[DFT (r2SCAN)] La2ScAl3 [P63/mmc]: calculated energy gap = 0.00 eV